DFT results

| Formula | Symmetry | System | Method | Remark | Result | experiment |
|---|---|---|---|---|---|---|
| orthorhombic Ge$_2$PbSi | Pmm2 | - | r²SCAN | - | DOS near E$_F$ (about ±0.2 eV) 0.047 states/eV per atom | - |
| monoclinic AgAu$_2$CuIn$_2$ | C2 | - | PBEsol | - | a-axis length 8.924 angstrom; unit-cell edge length b 5.427 angstrom; lattice parameter c 5.253 angstrom; calculated density 12.24 g cm⁻³; mean nearest-neighbour distance 2.710 angstrom; β angle of the conventional unit cell 122.0 ° | - |
| tetragonal Ge$_3$Ni$_2$Pt | P4/mmm | - | r2SCAN+rVV10 | - | calculated E$_{gap}$ 0.0 eV | - |
| rhombohedral Al$_5$W | R32 | - | PBEsol | - | DOS near E$_F$ (about ±0.2 eV) 0.261 states/eV per atom | - |
| tetragonal B$_4$CO$_4$ | I-4 | - | LDA | - | hole eff. mass (directional harmonic avg.) 1.829 m₀ | - |
| monoclinic CdP$_4$Zn | Pc | +1.5% shear strain between [010] and [001] | r²SCAN | - | mean nearest-neighbour distance 2.266 angstrom; minimum first-shell coordination distance d$_{min}$ of Zn 2.376 angstrom; longest Zn–X distance (X = first-shell neighbor) 2.452 angstrom | - |
| orthorhombic Ca$_3$OSi | Imma | -3.6% uniaxial strain along [010] | PET-MAD-S 1.6 (machine-learned potential) | - | lowest zone-center optical phonon frequency (negative if imaginary) 28.95 cm^-1 | - |
| wurtz-stannite Cu$_2$S$_4$SiZn | - | +1.5% biaxial strain in the (001) plane | HSE06 | - | calculated E$_{gap}$ 2.6 eV | unstrained Cu2S4SiZn (wurtz-stannite, Pmn21): band gap 3.1 eV (indirect, E parallel to c, extrapolated to 0 K) |
| monoclinic As$_2$BaGeO$_8$ | C2/m | +1% biaxial strain in the (001) plane, other dimensions held | r²SCAN | without LO-TO splitting | maximum zone-center phonon frequency (no LO-TO splitting) 927 cm^-1 | - |
| Ca2PI | R3m | - | PBEsol | without LO-TO splitting | maximum zone-center phonon frequency (no LO-TO splitting) 259 cm^-1 | - |
| rhombohedral Cd$_3$Se$_4$Zn | R3m | - | HSE06 | - | calculated density 5.423 g cm⁻³; mean nearest-neighbour distance 2.585 angstrom; a-axis length 4.260 angstrom; lattice parameter c 41.99 angstrom; mean distance between the zinc site and the 4 closest atoms 2.537 angstrom | - |
| rhombohedral CdHg$_2$Mn$_2$O$_5$ | R3m | - | r²SCAN | - | calculated E$_{gap}$ 0.0 eV | - |
| orthorhombic IrNiPt$_2$ | Pmmm | - | PBEsol | - | calculated density 19.39 g cm⁻³; mean nearest-neighbour distance 2.652 angstrom; a-axis length 2.716 angstrom; unit-cell edge length b 3.778 angstrom; lattice parameter c 5.348 angstrom; mean distance between the nickel site and the 12 closest atoms 2.680 angstrom | - |
| monoclinic Cs$_2$Pb$_2$STe$_2$ | C2/m | - | PBEsol | - | enthalpy of formation -0.7 eV/atom | - |
| hexagonal AsCTi$_2$ | P6$_3$/mmc | - | HSE06 | - | atomic volume 13 A^3/atom | - |
| orthorhombic Al$_5$NP$_4$ | Imm2 | - | r2SCAN+rVV10 | - | enthalpy of formation -0.8 eV/atom | - |
| monoclinic MgS$_4$W | C2/c | - | r²SCAN | - | average electron effective mass 0.83 m₀ | - |
| orthorhombic MgN$_6$ | Fddd | - | PBEsol | doubtful: two programs disagree under PBEsol | atomic volume 18 A^3/atom | - |
| hexagonal AlAuZr | P6$_3$/mmc | - | PET-OMAD-S (machine-learned potential) | - | G$_{Hill}$ 55.41 GPa; VRH-averaged elastic modulus E 144.3 GPa; c$_{11}$ 237.6 GPa; c$_{12}$ 88.64 GPa; c$_{13}$ 96.94 GPa; c$_{33}$ 120.8 GPa | - |
| Ga2AlN3 | I-4m2 | at 10 GPa | PET-OMAD-S (machine-learned potential) | - | atomic volume 11 A^3/atom | - |
| trigonal Ag$_3$RbSeTe | P3m1 | - | LDA | - | elastic Debye temperature θ$_D$ 145.2 K | - |
| BeZn4S4Te | R3m | - | PET-MAD-S 1.6 (machine-learned potential) | - | c$_{44}$ 29.96 GPa; ν$_{VRH}$ 0.294; polycrystalline P-wave velocity 5.167 km s⁻¹; isotropic aggregate V$_S$ 2.792 km s⁻¹; elastic Debye temperature θ$_D$ 340.7 K | - |
| cubic Ge$_3$P$_4$ | P-43m | - | PET-OMAD-S (machine-learned potential) | - | bulk modulus 63 GPa | - |
| RbIBr2 | P63/mmc | - | PBEsol | without LO-TO splitting | maximum zone-center phonon frequency (no LO-TO splitting) 207 cm^-1 | - |
| rutile O$_2$Ru | - | - | HSE06 | - | lowest zone-center optical phonon frequency (negative if imaginary) 205.2 cm^-1 | - |
| rhombohedral Na$_4$P$_2$Sr | R-3m | - | HSE06 | - | calculated smallest direct gap 1.512 eV | - |
| orthorhombic Si$_2$TaW | Amm2 | - | HSE03 | - | calculated E$_{gap}$ 0.0 eV | - |
| orthorhombic AgAuCa$_2$Cu$_2$Si$_4$ | C222 | - | rev-vdW-DF2 | - | atomic volume 18 A^3/atom | - |
| tetragonal As$_4$CdGa$_2$Sn | I-42m | - | GW (G₀W₀@r2SCAN) | - | calculated E$_{gap}$ 0.6 eV | - |
| ZrFe4Au | F-43m | -1.5% biaxial strain in the (001) plane | HSE06 | - | calculated E$_{gap}$ 0.0 eV | - |
| LuZnGa3 | I4mm | - | HSE06 | - | atomic volume 18 A^3/atom | - |
| NaCl-type ITl | - | on the lattice of TlAt | r²SCAN | - | average ε$_∞$ 4.999; isotropically averaged refractive index n(λ → ∞) 2.236; linear birefringence (e-ray index minus o-ray index) 0.000 | unstrained ITl (Cmcm): electronic permittivity 7.7 (square of refractive index, labelled sodium D line); unstrained ITl (β): refractive index 2.78 (at 750 nm) |